DFT results

Formula; Case; Functional; Remark; Log10 of the rate of crossing the barrier in s⁻¹ (from the gas at 1 Torr, per free site, 25 °C); Log10 of the rate of crossing the barrier in s⁻¹ (from the gas at 1 Torr, per free site, 250 °C); Log10 of the rate of crossing the barrier in s⁻¹ (from the gas at 1 Torr, per free site, 600 °C); Log10 of the rate constant of crossing the barrier in s⁻¹ (from the adsorbed state, 25 °C); Log10 of the rate constant of crossing the barrier in s⁻¹ (from the adsorbed state, 250 °C); Log10 of the rate constant of crossing the barrier in s⁻¹ (from the adsorbed state, 600 °C)
amorphous SiO2 with 1.4 free OH per nm²; "etch step (*O)2SiF2 + H2O(g) → (*O)SiF2(OH) + *OH (H2O breaking the Si-O back bond; once the site has reacted with 1 HF), at the Si that starts bonded to F at 1.58, F at 1.58, O at 1.59 and O at 1.61 Å, whose 1.61 Å bond breaks, 1.45 nm² cell"; transition-state theory on rev-vdW-DF2//r²SCAN+rVV10; "r2SCAN+rVV10 missed its lab check on barriers; one patch of a glass that a learned potential made; one site of one small amorphous model; the surface is metastable, as it has a lower form"; -9.1; -4.5; -1.9; -4.9; 2.3; 6.1